Computed values

* interstitial O in a stack of monoclinic HfO2(010) between W(110) electrodes with 5.6 more O per nm², 1.5 Å from the electrode's outer plane at interface 1, 9.4×10¹³ per cm²: DFT-PBEsol (remark: one site in one model; only its sign was checked against measurements) change in n-type Schottky barrier height, ΔSBH_n (positive with rising EWF) 0.02 eV
* O vacancy in a sandwich of amorphous ZrO2 between TiN(001) electrodes, 2.0 Å from the electrode's outer plane at interface 1, at a site bonded to 1 Ti + 3 Zr, 8.6×10¹³ per cm²: LAK (remark: one site in one model; the oxide holds a little charge at the Fermi level; only its sign was checked against measurements) change in n-type Schottky barrier height, ΔSBH_n (positive with rising EWF) -0.07 eV
* N_O in orthorhombic Hf0.5Zr0.5O2 between TiN(111) electrodes with 5.6 extra O per nm², 1.5 Å from the electrode's outer plane at interface 1, at a site bonded to 2 Hf + 3 Ti, 6.3×10¹³ per cm²: DFT-r2SCAN (remark: one site in one model; the oxide holds a little charge at the Fermi level; only its sign was checked against measurements) change in n-type Schottky barrier height, ΔSBH_n (positive with rising EWF) 0.08 eV
* O_i defect in an MIM stack, Pt(111)/a-HfO2/Pt(111), 1.9 Å from the electrode's outer plane at interface 2, 9.9×10¹³ per cm²: DFT-PBEsol (remark: one site in one model; includes a wider rearrangement of the stack; only its sign was checked against measurements) change in n-type Schottky barrier height, ΔSBH_n (positive with rising EWF) 0.42 eV